Relaxed structures from a DFT study of these cases:
- octylphosphonic acid adsorbed on amorphous HfO2 with 6.7 OH per nm²
- the reaction OctPO3H2 → C8H18O3P* + H* (by O-H scission; OctPO3H2 = octylphosphonic acid) on amorphous HfO2 with 6.7 OH per nm²
- the reaction OH* + OctPO3H2 → C8H18O3P* + H2O (with further changes of bonds; OctPO3H2 = octylphosphonic acid) on amorphous HfO2 with 6.7 OH per nm²

They can include metastable forms and reference structures, such as a clean host or a free molecule. Learned potentials proposed many of the starting structures, and made any amorphous part.

A slab (C8H47Hf56O129P), relaxed in r2SCAN+rVV10 with the first 98 atoms held:
241
Lattice="15.2472 0 0 -0.319 15.6743 0 0 0 35" pbc="T T F"
H 7.604 2.005 6
H -0.179 9.842 6
O 8.225 2.324 6.655
O 0.442 10.161 6.655
H 1.45 0.731 7.021
H 4.524 0.804 7.006
H 8.914 8.568 7.021
H 11.988 8.641 7.006
O 8.821 7.727 7.479
O 1.038 15.564 7.479
O 3.826 1.022 7.627
O 11.291 8.86 7.627
H 10.919 1.131 7.691
H 3.136 8.968 7.691
O 7.547 5.319 7.87
O -0.236 13.156 7.87
O 5.129 7.232 8.066
O 12.593 15.069 8.066
Hf 7.816 3.453 8.209
H 10.625 4.383 8.22
Hf 0.032 11.29 8.209
H 2.842 12.22 8.22
O 5.897 3.012 8.3
O 10.089 3.586 8.312
O 13.361 10.85 8.3
O 2.306 11.423 8.312
O 10.721 0.922 8.61
Hf 7.031 7.106 8.558
O 2.938 8.759 8.61
Hf 14.495 14.944 8.558
O 2.511 3.734 8.75
O 9.975 11.571 8.75
O 11.856 6.194 8.916
Hf 10.344 7.409 8.914
O 4.073 14.031 8.916
Hf 2.561 15.247 8.914
Hf 4.123 2.649 8.981
H 1.353 7.215 8.958
Hf 11.587 10.486 8.981
H 8.817 15.052 8.958
O 14.827 1.235 9.287
O 7.044 9.072 9.287
O 0.89 6.638 9.578
O 8.354 14.475 9.578
O 14.596 4.25 9.751
Hf 4.214 7.455 9.782
O 6.813 12.088 9.751
Hf 11.678 15.292 9.782
O 8.764 6.704 9.932
O 0.981 14.541 9.932
Hf 10.463 2.474 10.042
Hf 2.68 10.312 10.042
O 3.262 1.059 10.13
O 8.433 2.797 10.117
Hf 1.417 4.688 10.109
O 10.726 8.896 10.13
O 0.65 10.634 10.117
Hf 8.881 12.526 10.109
Hf 13.088 5.505 10.356
O 3.423 5.713 10.39
O 6.07 6.754 10.431
Hf 5.305 13.342 10.356
O 10.887 13.55 10.39
O 13.534 14.591 10.431
O 11.571 4.074 10.567
O 3.788 11.911 10.567
O 12.37 1.489 10.836
Hf 14.381 2.308 10.78
O 4.586 9.326 10.836
Hf 6.598 10.145 10.78
O 4.514 3.097 10.872
O 11.978 10.934 10.872
O 10.217 0.44 10.973
O 13.995 7.212 10.951
O 2.434 8.277 10.973
O 6.212 15.049 10.951
O 1.076 2.909 11.216
O 8.54 10.746 11.216
O 6.831 4.718 11.661
Hf 7.788 6.702 11.7
Hf 0.68 7.495 11.69
O 14.295 12.555 11.661
Hf 0.005 14.54 11.7
Hf 8.144 15.332 11.69
Hf 4.758 4.939 11.828
Hf 12.222 12.776 11.828
Hf 2.804 2.056 11.92
Hf 10.268 9.893 11.92
O 0.854 5.526 11.956
O 8.318 13.363 11.956
O 11.955 6.266 12.061
O 4.172 14.104 12.061
O 10.081 2.694 12.168
Hf 8.046 3.218 12.179
O 13.575 4.257 12.203
O 2.298 10.531 12.168
Hf 0.263 11.055 12.179
O 5.792 12.094 12.203
O 1.723 0.352 12.339
O 14.587 0.902 12.27
O 7.283 1.339 12.333
O 9.199 8.188 12.336
O 6.81 8.736 12.273
O 14.741 9.19 12.324
O 9.178 5.177 12.535
O 1.406 13.035 12.545
O 3.047 4.075 12.594
Hf 11.333 4.385 12.633
O 10.508 11.919 12.588
Hf 3.518 12.23 12.632
Hf 3.6 8.724 12.743
Hf 11.362 0.888 12.76
O 4.593 6.862 12.79
Hf 13.142 7.802 12.774
O 12.044 14.717 12.826
Hf 5.36 15.65 12.762
O 4.19 1.217 13.157
O 11.683 9.089 13.162
O 9.623 0.031 13.459
O 12.125 2.605 13.519
O 1.858 7.916 13.467
O 4.35 10.466 13.493
Hf 14.948 4.74 13.619
O 14.568 6.747 13.594
Hf 7.155 12.558 13.599
O 6.745 14.56 13.615
O 7.354 6.662 13.734
O 14.797 14.504 13.728
O 5.152 4.557 13.91
O 12.616 12.386 13.907
Hf 0.557 0.942 13.991
Hf 8.045 8.761 13.999
O 2.18 2.278 14.233
O 7.899 3.552 14.25
O 9.653 10.109 14.236
O 0.11 11.422 14.243
O 14.928 2.777 14.302
O 7.156 10.607 14.27
O 10.721 4.879 14.479
O 2.912 12.663 14.522
Hf 3.086 4.214 14.58
Hf 10.562 12.016 14.572
O 1.394 5.273 14.798
Hf 8.755 5.501 14.767
Hf 5.485 6.673 14.755
O 4.047 8.376 14.83
O 8.869 13.118 14.79
Hf 0.952 13.357 14.754
Hf 12.941 14.519 14.775
O 11.709 0.548 14.931
H 15.025 7.168 14.907
H 7.221 15.048 14.867
O 5.92 1.363 14.971
O 13.377 4.53 15.021
O 13.44 9.241 14.996
O 9.462 7.575 15.07
Hf 5.351 10.14 15.143
O 5.625 12.332 15.093
O 1.642 15.43 15.074
Hf 3.658 1.028 15.163
Hf 13.124 2.357 15.182
Hf 11.149 8.846 15.171
O 12.271 7.105 15.288
O 4.44 14.924 15.348
Hf 9.648 15.029 15.34
O 14.205 0.592 15.383
Hf 6.202 3.406 15.38
Hf 2.209 7.294 15.374
O 6.476 8.414 15.402
Hf 13.662 11.249 15.372
O 3.742 5.941 15.619
O 11.207 13.74 15.617
O 4.119 3.02 15.817
O 0.152 7.414 15.828
O 11.592 10.857 15.819
O 7.607 15.3 15.793
O 6.804 5.346 15.85
O 14.27 13.222 15.855
Hf 11.856 5.292 16.094
Hf 4.083 13.094 16.095
O 9.785 5.247 16.683
O 4.197 10.931 16.703
O 1.977 13.14 16.703
Hf 6.247 0.32 16.762
O 12.156 3.234 16.791
Hf 13.762 8.164 16.795
O 2.339 8.535 16.942
H 8.411 10.077 16.975
H 3.476 10.332 16.985
O 6.743 2.385 17.129
O 11.715 8.708 17.236
O 14.166 10.299 17.158
H 7.752 12.457 17.158
O 9.951 0.07 17.35
O 4.227 0.871 17.257
H 9.362 4.675 17.376
H 11.615 2.773 17.507
H 1.575 8.589 17.536
H 1.581 13.571 17.466
O 13.048 6.251 17.581
H 11.626 9.582 17.632
O 5.258 14.043 17.603
H 4.163 1.747 17.657
H 7.439 2.754 17.741
H 9.045 0.05 17.759
H 10.422 0.853 17.859
H 6.491 11.46 17.904
C 8.449 10.55 17.966
H 14.626 10.477 17.982
C 7.539 11.771 17.981
H 9.125 7.896 18.081
H 9.488 10.868 18.114
H 5.823 13.524 18.182
O 8.758 3.516 18.412
O 7.478 0.193 18.47
H 13.311 5.945 18.45
O 14.881 8.265 18.48
O 10.821 2.024 18.631
H 7.061 9.14 18.806
H 7.654 12.311 18.929
H 9.853 5.812 19.049
H -0.116 7.515 19.022
C 8.07 9.515 19.02
H 7.056 15.079 19.009
C 9.051 8.355 19.074
P 9.669 2.747 19.345
H 10.051 8.743 19.298
H 8.209 1.181 19.57
H 7.734 6.834 19.843
H 8.016 10.003 20.002
C 9.763 6.173 20.077
C 8.71 7.271 20.087
O 8.814 1.7 20.168
H 11.352 4.124 20.314
H 10.741 6.601 20.334
C 10.364 3.788 20.643
H 8.425 4.707 20.917
C 9.478 4.991 20.997
H 8.618 7.705 21.091
H 10.527 3.125 21.496
H 9.646 5.279 22.039

A slab (H28Hf56O126), relaxed in r2SCAN+rVV10 with the first 98 atoms held:
210
Lattice="15.2472 0 0 -0.319 15.6743 0 0 0 35" pbc="T T F"
H 7.604 2.005 6
H -0.179 9.842 6
O 8.225 2.324 6.655
O 0.442 10.161 6.655
H 1.45 0.731 7.021
H 4.524 0.804 7.006
H 8.914 8.568 7.021
H 11.988 8.641 7.006
O 8.821 7.727 7.479
O 1.038 15.564 7.479
O 3.826 1.022 7.627
O 11.291 8.86 7.627
H 10.919 1.131 7.691
H 3.136 8.968 7.691
O 7.547 5.319 7.87
O -0.236 13.156 7.87
O 5.129 7.232 8.066
O 12.593 15.069 8.066
Hf 7.816 3.453 8.209
H 10.625 4.383 8.22
Hf 0.032 11.29 8.209
H 2.842 12.22 8.22
O 5.897 3.012 8.3
O 10.089 3.586 8.312
O 13.361 10.85 8.3
O 2.306 11.423 8.312
O 10.721 0.922 8.61
Hf 7.031 7.106 8.558
O 2.938 8.759 8.61
Hf 14.495 14.944 8.558
O 2.511 3.734 8.75
O 9.975 11.571 8.75
O 11.856 6.194 8.916
Hf 10.344 7.409 8.914
O 4.073 14.031 8.916
Hf 2.561 15.247 8.914
Hf 4.123 2.649 8.981
H 1.353 7.215 8.958
Hf 11.587 10.486 8.981
H 8.817 15.052 8.958
O 14.827 1.235 9.287
O 7.044 9.072 9.287
O 0.89 6.638 9.578
O 8.354 14.475 9.578
O 14.596 4.25 9.751
Hf 4.214 7.455 9.782
O 6.813 12.088 9.751
Hf 11.678 15.292 9.782
O 8.764 6.704 9.932
O 0.981 14.541 9.932
Hf 10.463 2.474 10.042
Hf 2.68 10.312 10.042
O 3.262 1.059 10.13
O 8.433 2.797 10.117
Hf 1.417 4.688 10.109
O 10.726 8.896 10.13
O 0.65 10.634 10.117
Hf 8.881 12.526 10.109
Hf 13.088 5.505 10.356
O 3.423 5.713 10.39
O 6.07 6.754 10.431
Hf 5.305 13.342 10.356
O 10.887 13.55 10.39
O 13.534 14.591 10.431
O 11.571 4.074 10.567
O 3.788 11.911 10.567
O 12.37 1.489 10.836
Hf 14.381 2.308 10.78
O 4.586 9.326 10.836
Hf 6.598 10.145 10.78
O 4.514 3.097 10.872
O 11.978 10.934 10.872
O 10.217 0.44 10.973
O 13.995 7.212 10.951
O 2.434 8.277 10.973
O 6.212 15.049 10.951
O 1.076 2.909 11.216
O 8.54 10.746 11.216
O 6.831 4.718 11.661
Hf 7.788 6.702 11.7
Hf 0.68 7.495 11.69
O 14.295 12.555 11.661
Hf 0.005 14.54 11.7
Hf 8.144 15.332 11.69
Hf 4.758 4.939 11.828
Hf 12.222 12.776 11.828
Hf 2.804 2.056 11.92
Hf 10.268 9.893 11.92
O 0.854 5.526 11.956
O 8.318 13.363 11.956
O 11.955 6.266 12.061
O 4.172 14.104 12.061
O 10.081 2.694 12.168
Hf 8.046 3.218 12.179
O 13.575 4.257 12.203
O 2.298 10.531 12.168
Hf 0.263 11.055 12.179
O 5.792 12.094 12.203
O 1.736 0.349 12.336
O 14.595 0.889 12.265
O 7.279 1.347 12.328
O 9.2 8.186 12.336
O 6.811 8.726 12.264
O 14.743 9.184 12.329
O 9.19 5.189 12.55
O 3.048 4.079 12.596
Hf 11.31 4.39 12.634
O 10.512 11.916 12.596
Hf 3.527 12.228 12.634
O 1.407 13.026 12.55
Hf 11.375 0.889 12.744
Hf 3.591 8.727 12.744
O 4.587 6.864 12.79
Hf 13.144 7.803 12.767
O 12.051 14.701 12.79
Hf 5.361 15.641 12.766
O 4.214 1.24 13.158
O 11.678 9.077 13.159
O 9.63 0.075 13.467
O 12.135 2.623 13.489
O 1.847 7.913 13.467
O 4.352 10.461 13.489
Hf 14.954 4.73 13.61
O 14.543 6.73 13.607
Hf 7.171 12.567 13.61
O 6.761 14.567 13.605
O 7.344 6.659 13.728
O 14.809 14.497 13.728
O 5.151 4.565 13.918
O 12.616 12.401 13.917
Hf 0.575 0.93 13.992
Hf 8.039 8.767 13.991
O 2.187 2.273 14.237
O 7.883 3.569 14.244
O 9.651 10.11 14.237
O 0.101 11.406 14.244
O 14.932 2.765 14.259
O 7.148 10.603 14.258
O 10.695 4.799 14.53
O 2.913 12.638 14.53
Hf 3.08 4.212 14.582
Hf 10.544 12.049 14.582
O 11.816 0.54 14.833
O 1.387 5.271 14.802
Hf 8.738 5.51 14.758
Hf 5.472 6.686 14.751
O 4.033 8.377 14.833
O 8.851 13.108 14.803
Hf 0.956 13.346 14.757
Hf 12.937 14.523 14.752
H 15.002 7.15 14.923
H 7.221 14.988 14.919
O 5.942 1.391 15.008
O 13.407 9.228 15.01
Hf 13.133 2.311 15.141
O 13.413 4.494 15.092
O 9.446 7.58 15.065
Hf 5.349 10.149 15.141
O 5.631 12.331 15.093
O 1.664 15.418 15.065
Hf 3.675 1.022 15.163
Hf 11.138 8.859 15.163
O 12.245 7.08 15.305
O 4.465 14.917 15.304
O 14.251 0.579 15.395
Hf 6.188 3.422 15.375
Hf 2.194 7.29 15.375
O 6.468 8.416 15.395
Hf 13.652 11.259 15.374
Hf 9.659 15.126 15.376
O 3.735 5.944 15.621
O 11.199 13.781 15.62
O 4.111 3.028 15.821
O 0.127 7.403 15.842
O 11.576 10.865 15.821
O 7.592 15.241 15.839
O 6.816 5.369 15.859
O 14.279 13.206 15.858
Hf 11.877 5.27 16.086
Hf 4.095 13.107 16.087
O 11.995 3.105 16.71
O 9.771 5.311 16.708
O 4.208 10.942 16.708
O 1.986 13.149 16.707
Hf 6.265 0.315 16.797
Hf 13.73 8.154 16.801
O 2.318 8.52 16.95
O 10.101 0.679 16.952
H 11.27 2.517 16.997
H 3.483 10.354 16.993
O 4.204 0.861 17.247
O 6.671 2.442 17.164
O 11.669 8.699 17.247
O 14.134 10.282 17.165
H 9.328 0.745 17.533
H 9.384 5.774 17.455
H 1.547 8.583 17.533
H 1.599 13.615 17.453
H 4.141 1.743 17.631
O 13.008 6.23 17.612
H 11.605 9.581 17.631
O 5.222 14.067 17.614
H 7.147 2.619 17.979
H 14.608 10.461 17.981
O 7.389 0.402 18.483
H 13.286 5.955 18.487
O 14.851 8.246 18.487
H 5.445 13.842 18.518
H -0.104 7.485 18.991
H 7.377 15.304 18.96

A slab (C8H47Hf56O129P), relaxed in r2SCAN+rVV10 with the first 98 atoms held:
241
Lattice="15.2472 0 0 -0.319 15.6743 0 0 0 35" pbc="T T F"
H 7.604 2.005 6
H -0.179 9.842 6
O 8.225 2.324 6.655
O 0.442 10.161 6.655
H 1.45 0.731 7.021
H 4.524 0.804 7.006
H 8.914 8.568 7.021
H 11.988 8.641 7.006
O 8.821 7.727 7.479
O 1.038 15.564 7.479
O 3.826 1.022 7.627
O 11.291 8.86 7.627
H 10.919 1.131 7.691
H 3.136 8.968 7.691
O 7.547 5.319 7.87
O -0.236 13.156 7.87
O 5.129 7.232 8.066
O 12.593 15.069 8.066
Hf 7.816 3.453 8.209
H 10.625 4.383 8.22
Hf 0.032 11.29 8.209
H 2.842 12.22 8.22
O 5.897 3.012 8.3
O 10.089 3.586 8.312
O 13.361 10.85 8.3
O 2.306 11.423 8.312
O 10.721 0.922 8.61
Hf 7.031 7.106 8.558
O 2.938 8.759 8.61
Hf 14.495 14.944 8.558
O 2.511 3.734 8.75
O 9.975 11.571 8.75
O 11.856 6.194 8.916
Hf 10.344 7.409 8.914
O 4.073 14.031 8.916
Hf 2.561 15.247 8.914
Hf 4.123 2.649 8.981
H 1.353 7.215 8.958
Hf 11.587 10.486 8.981
H 8.817 15.052 8.958
O 14.827 1.235 9.287
O 7.044 9.072 9.287
O 0.89 6.638 9.578
O 8.354 14.475 9.578
O 14.596 4.25 9.751
Hf 4.214 7.455 9.782
O 6.813 12.088 9.751
Hf 11.678 15.292 9.782
O 8.764 6.704 9.932
O 0.981 14.541 9.932
Hf 10.463 2.474 10.042
Hf 2.68 10.312 10.042
O 3.262 1.059 10.13
O 8.433 2.797 10.117
Hf 1.417 4.688 10.109
O 10.726 8.896 10.13
O 0.65 10.634 10.117
Hf 8.881 12.526 10.109
Hf 13.088 5.505 10.356
O 3.423 5.713 10.39
O 6.07 6.754 10.431
Hf 5.305 13.342 10.356
O 10.887 13.55 10.39
O 13.534 14.591 10.431
O 11.571 4.074 10.567
O 3.788 11.911 10.567
O 12.37 1.489 10.836
Hf 14.381 2.308 10.78
O 4.586 9.326 10.836
Hf 6.598 10.145 10.78
O 4.514 3.097 10.872
O 11.978 10.934 10.872
O 10.217 0.44 10.973
O 13.995 7.212 10.951
O 2.434 8.277 10.973
O 6.212 15.049 10.951
O 1.076 2.909 11.216
O 8.54 10.746 11.216
O 6.831 4.718 11.661
Hf 7.788 6.702 11.7
Hf 0.68 7.495 11.69
O 14.295 12.555 11.661
Hf 0.005 14.54 11.7
Hf 8.144 15.332 11.69
Hf 4.758 4.939 11.828
Hf 12.222 12.776 11.828
Hf 2.804 2.056 11.92
Hf 10.268 9.893 11.92
O 0.854 5.526 11.956
O 8.318 13.363 11.956
O 11.955 6.266 12.061
O 4.172 14.104 12.061
O 10.081 2.694 12.168
Hf 8.046 3.218 12.179
O 13.575 4.257 12.203
O 2.298 10.531 12.168
Hf 0.263 11.055 12.179
O 5.792 12.094 12.203
O 1.733 0.356 12.338
O 14.596 0.902 12.271
O 7.281 1.345 12.342
O 9.197 8.183 12.334
O 6.806 8.728 12.268
O 14.743 9.186 12.328
O 1.407 13.029 12.543
O 3.051 4.078 12.601
Hf 11.336 4.378 12.643
O 9.173 5.18 12.567
O 10.506 11.919 12.588
Hf 3.522 12.23 12.634
Hf 3.595 8.728 12.741
Hf 11.365 0.875 12.759
O 4.589 6.857 12.793
Hf 13.144 7.797 12.776
O 12.062 14.712 12.776
Hf 5.359 15.647 12.752
O 4.201 1.224 13.172
O 11.687 9.089 13.154
O 9.633 0.009 13.439
O 12.134 2.611 13.501
O 1.857 7.914 13.467
O 4.345 10.463 13.495
Hf 14.958 4.734 13.606
O 14.574 6.745 13.593
Hf 7.157 12.574 13.616
O 6.712 14.563 13.647
O 7.342 6.659 13.729
O 14.807 14.508 13.726
O 5.161 4.549 13.919
O 12.616 12.4 13.903
Hf 0.567 0.939 13.998
Hf 8.036 8.77 13.988
O 9.646 10.107 14.225
O 0.101 11.421 14.243
O 2.185 2.283 14.252
O 14.927 2.775 14.287
O 7.905 3.503 14.273
O 7.145 10.607 14.261
O 10.692 4.803 14.525
O 2.919 12.671 14.521
Hf 3.081 4.213 14.587
Hf 10.536 12.063 14.571
Hf 5.476 6.682 14.75
Hf 12.927 14.539 14.742
O 1.394 5.277 14.805
Hf 8.753 5.531 14.764
O 4.041 8.371 14.831
O 8.837 13.131 14.796
Hf 0.951 13.356 14.753
O 11.833 0.521 14.859
H 15.016 7.168 14.91
O 5.909 1.366 15.039
O 13.392 4.54 15.002
O 13.421 9.257 15.007
H 7.153 14.946 15.015
H 8.908 2.232 15.071
O 9.449 7.573 15.058
Hf 5.348 10.142 15.145
O 5.617 12.318 15.118
O 1.655 15.425 15.068
Hf 3.659 1.025 15.183
Hf 13.127 2.325 15.164
Hf 11.143 8.873 15.154
O 12.264 7.111 15.257
O 14.254 0.592 15.412
Hf 6.175 3.407 15.394
Hf 2.202 7.293 15.373
O 6.472 8.412 15.397
Hf 13.646 11.281 15.368
O 4.419 14.918 15.434
Hf 9.601 15.124 15.401
O 9.545 1.694 15.586
O 3.742 5.943 15.623
O 11.185 13.783 15.553
O 4.115 3.038 15.843
O 0.139 7.424 15.831
O 11.566 10.876 15.809
O 6.826 5.346 15.854
O 14.271 13.223 15.861
O 7.525 15.168 15.941
Hf 11.901 5.298 16.066
Hf 4.068 13.061 16.124
H 9.61 2.05 16.506
O 9.794 5.294 16.693
O 4.187 10.903 16.715
O 1.957 13.111 16.693
Hf 6.187 0.271 16.838
O 12.173 3.231 16.783
Hf 13.748 8.189 16.791
O 2.326 8.535 16.945
H 3.47 10.297 16.993
O 6.787 2.379 17.129
O 11.678 8.703 17.233
O 14.126 10.318 17.168
O 4.159 0.883 17.288
H 11.441 2.818 17.333
O 9.898 15.425 17.405
H 9.395 5.625 17.501
H 1.541 8.604 17.511
H 1.542 13.47 17.482
O 13.041 6.266 17.576
H 11.601 9.579 17.629
H 4.097 1.754 17.695
O 5.207 13.978 17.666
H 7.194 2.606 17.97
H 14.575 10.513 17.995
O 10.195 2.174 18.11
H 12.108 14.342 18.173
H 5.821 13.535 18.255
H 13.348 5.945 18.425
H 14.255 12.94 18.426
O 14.872 8.285 18.473
P 10.381 0.742 18.567
H 12.682 1.154 18.654
H 1.245 11.596 18.721
O 6.966 0.348 18.763
H 14.279 15.357 18.895
H -0.088 7.539 19.002
C 12.029 0.498 19.243
C 12.246 14.739 19.184
H 1.09 14.058 19.309
H 8.418 0.362 19.359
H 6.159 15.507 19.412
C 14.339 13.29 19.462
C 13.723 14.682 19.558
O 9.378 0.35 19.701
H 1.866 9.253 19.742
C 1.281 11.95 19.76
H 11.66 14.095 19.848
C 0.558 13.29 19.888
H 2.345 12.105 19.978
H 13.769 12.592 20.086
H 12.04 0.888 20.265
H 15.01 10.524 20.354
H 13.858 15.07 20.576
C 1.689 9.656 20.741
C 0.753 10.856 20.684
H 0.629 13.627 20.929
H 2.658 9.939 21.16
H 1.278 8.854 21.356
H 0.619 11.27 21.69

A slab (C8H45Hf56O128P), relaxed in r2SCAN+rVV10 with the first 98 atoms held:
238
Lattice="15.2472 0 0 -0.319 15.6743 0 0 0 35" pbc="T T F"
H 7.604 2.005 6
H -0.179 9.842 6
O 8.225 2.324 6.655
O 0.442 10.161 6.655
H 1.45 0.731 7.021
H 4.524 0.804 7.006
H 8.914 8.568 7.021
H 11.988 8.641 7.006
O 8.821 7.727 7.479
O 1.038 15.564 7.479
O 3.826 1.022 7.627
O 11.291 8.86 7.627
H 10.919 1.131 7.691
H 3.136 8.968 7.691
O 7.547 5.319 7.87
O -0.236 13.156 7.87
O 5.129 7.232 8.066
O 12.593 15.069 8.066
Hf 7.816 3.453 8.209
H 10.625 4.383 8.22
Hf 0.032 11.29 8.209
H 2.842 12.22 8.22
O 5.897 3.012 8.3
O 10.089 3.586 8.312
O 13.361 10.85 8.3
O 2.306 11.423 8.312
O 10.721 0.922 8.61
Hf 7.031 7.106 8.558
O 2.938 8.759 8.61
Hf 14.495 14.944 8.558
O 2.511 3.734 8.75
O 9.975 11.571 8.75
O 11.856 6.194 8.916
Hf 10.344 7.409 8.914
O 4.073 14.031 8.916
Hf 2.561 15.247 8.914
Hf 4.123 2.649 8.981
H 1.353 7.215 8.958
Hf 11.587 10.486 8.981
H 8.817 15.052 8.958
O 14.827 1.235 9.287
O 7.044 9.072 9.287
O 0.89 6.638 9.578
O 8.354 14.475 9.578
O 14.596 4.25 9.751
Hf 4.214 7.455 9.782
O 6.813 12.088 9.751
Hf 11.678 15.292 9.782
O 8.764 6.704 9.932
O 0.981 14.541 9.932
Hf 10.463 2.474 10.042
Hf 2.68 10.312 10.042
O 3.262 1.059 10.13
O 8.433 2.797 10.117
Hf 1.417 4.688 10.109
O 10.726 8.896 10.13
O 0.65 10.634 10.117
Hf 8.881 12.526 10.109
Hf 13.088 5.505 10.356
O 3.423 5.713 10.39
O 6.07 6.754 10.431
Hf 5.305 13.342 10.356
O 10.887 13.55 10.39
O 13.534 14.591 10.431
O 11.571 4.074 10.567
O 3.788 11.911 10.567
O 12.37 1.489 10.836
Hf 14.381 2.308 10.78
O 4.586 9.326 10.836
Hf 6.598 10.145 10.78
O 4.514 3.097 10.872
O 11.978 10.934 10.872
O 10.217 0.44 10.973
O 13.995 7.212 10.951
O 2.434 8.277 10.973
O 6.212 15.049 10.951
O 1.076 2.909 11.216
O 8.54 10.746 11.216
O 6.831 4.718 11.661
Hf 7.788 6.702 11.7
Hf 0.68 7.495 11.69
O 14.295 12.555 11.661
Hf 0.005 14.54 11.7
Hf 8.144 15.332 11.69
Hf 4.758 4.939 11.828
Hf 12.222 12.776 11.828
Hf 2.804 2.056 11.92
Hf 10.268 9.893 11.92
O 0.854 5.526 11.956
O 8.318 13.363 11.956
O 11.955 6.266 12.061
O 4.172 14.104 12.061
O 10.081 2.694 12.168
Hf 8.046 3.218 12.179
O 13.575 4.257 12.203
O 2.298 10.531 12.168
Hf 0.263 11.055 12.179
O 5.792 12.094 12.203
O 1.74 0.353 12.34
O 14.602 0.891 12.264
O 7.28 1.351 12.335
O 9.2 8.184 12.335
O 6.811 8.727 12.266
O 14.744 9.184 12.33
O 3.05 4.079 12.599
Hf 11.33 4.378 12.64
O 9.178 5.182 12.566
O 10.512 11.917 12.596
Hf 3.521 12.231 12.637
O 1.413 13.027 12.551
Hf 3.591 8.731 12.744
Hf 5.347 15.649 12.744
Hf 11.368 0.87 12.756
O 4.588 6.863 12.79
Hf 13.143 7.8 12.772
O 12.066 14.707 12.784
O 4.207 1.248 13.172
O 11.683 9.084 13.157
O 9.64 0.012 13.433
O 12.131 2.607 13.508
O 1.851 7.914 13.468
O 4.346 10.466 13.498
Hf 14.955 4.728 13.612
O 14.553 6.73 13.602
Hf 7.172 12.569 13.606
O 6.733 14.563 13.577
O 7.344 6.664 13.727
O 14.819 14.503 13.732
O 5.159 4.561 13.918
O 12.622 12.404 13.911
Hf 0.572 0.936 13.998
Hf 8.04 8.77 13.99
O 9.65 10.111 14.236
O 0.112 11.416 14.245
O 2.182 2.284 14.256
O 14.914 2.764 14.273
O 7.908 3.517 14.274
O 7.149 10.605 14.254
O 10.704 4.817 14.524
O 2.937 12.671 14.534
Hf 3.082 4.213 14.584
Hf 10.545 12.065 14.581
Hf 5.474 6.69 14.746
O 1.391 5.271 14.803
Hf 8.754 5.533 14.76
O 4.038 8.377 14.832
O 8.85 13.134 14.792
Hf 0.969 13.356 14.762
Hf 12.936 14.528 14.752
H 7.173 15.009 14.845
O 11.839 0.51 14.865
H 15.009 7.158 14.916
O 5.936 1.391 15.014
H 8.971 2.224 14.998
O 13.417 9.247 15.006
O 13.4 4.507 15.064
O 9.453 7.575 15.061
Hf 5.353 10.154 15.144
O 5.641 12.334 15.105
O 1.668 15.429 15.07
Hf 3.673 1.026 15.178
Hf 13.121 2.31 15.168
Hf 11.147 8.875 15.16
O 12.261 7.103 15.281
O 4.458 14.933 15.336
O 14.259 0.587 15.409
Hf 6.177 3.427 15.402
Hf 2.2 7.292 15.376
O 6.471 8.419 15.394
Hf 13.657 11.274 15.368
Hf 9.621 15.13 15.404
O 9.604 1.734 15.563
O 3.742 5.944 15.62
O 11.198 13.781 15.59
O 4.123 3.04 15.838
O 6.832 5.363 15.849
O 0.135 7.414 15.834
O 11.576 10.875 15.816
O 7.538 15.232 15.778
O 14.289 13.212 15.867
Hf 11.893 5.301 16.078
Hf 4.115 13.115 16.112
H 9.455 2.032 16.506
O 9.787 5.28 16.696
O 4.229 10.948 16.723
O 2.007 13.155 16.704
Hf 6.285 0.328 16.782
O 12.097 3.188 16.799
Hf 13.748 8.18 16.797
O 2.329 8.512 16.955
H 3.512 10.361 17.031
O 6.733 2.437 17.179
O 11.681 8.708 17.241
O 14.142 10.301 17.16
O 4.238 0.884 17.265
H 11.358 2.77 17.27
O 9.648 15.409 17.444
H 9.372 5.595 17.503
H 1.561 8.583 17.543
H 1.605 13.525 17.495
O 13.028 6.259 17.597
H 11.607 9.588 17.631
O 5.268 14.093 17.622
H 4.17 1.765 17.652
H 7.522 2.581 17.736
H 14.595 10.505 17.982
O 9.334 2.076 18.126
H 1.66 10.996 18.327
H 5.831 13.746 18.318
O 7.644 0.19 18.38
P 9.14 0.597 18.435
H -0.193 12.736 18.376
H 13.322 5.956 18.457
O 14.878 8.261 18.478
H 13.228 14.626 18.636
H -0.087 7.494 18.98
H 10.966 13.933 19.025
H 11.726 0.788 19.321
H 12.916 12.166 19.291
C 1.723 11.103 19.413
C -0.26 12.704 19.472
H 2.432 11.91 19.62
C 12.989 14.288 19.652
H 2.138 10.178 19.815
H 14.927 10.564 19.825
H 0.325 13.556 19.842
C 13.525 12.877 19.865
C 11.484 14.38 19.879
C 0.354 11.412 20.007
C 11.304 0.132 20.091
C 9.768 0.225 20.076
H 13.511 14.971 20.335
H 9.004 14.964 20.425
H 9.401 1.021 20.728
H 11.212 13.784 20.759
H 13.395 12.605 20.92
H 11.685 0.504 21.047
H 0.426 11.481 21.097
